DFT results

reaction Rh(MeCp)(chd)* → Rh(cyclo[C(CH2)CHCHCHCH])(chd)* + H* on Rh(100), chd: 1,3-cyclohexadiene; rev-vdW-DF2 (remark: this method missed its lab check); E$_{TS}$ relative to the gas-phase reactant -1.41 eV
Ru(acac)2(CO)$_2$(ads) → Ru(CH$_3$C(O)CHC(CH$_2$)O)(acac)(CO)$_2$(ads) + H(ads) on B-precovered Ru(10$\bar{1}$5) (10.6 B/nm²), 1.69 nm² cell, acac: acetylacetonate; optB88-vdW//rev-vdW-DF2 (remark: the same calculation in rev-vdW-DF2 missed its lab check on clean surfaces' barriers; the search may have missed a lower arrangement of the layer); E$_{TS}$ relative to the gas-phase reactant -2.35 eV
SiH(CH$_3$)$_3$* → Si(CH$_3$)$_3$* + H* on Mo(110) precovered with 2.9 (CH$_3$)$_3$CN/nm², lateral cell area: 1.75 nm²; r²SCAN+rVV10//rev-vdW-DF2 (remark: the same calculation in rev-vdW-DF2 missed its lab check on clean surfaces' barriers; any barrier to entering the layer is left out; the saddle is mainly another motion than the bond's breaking); E$_{TS}$ relative to the gas-phase reactant -0.03 eV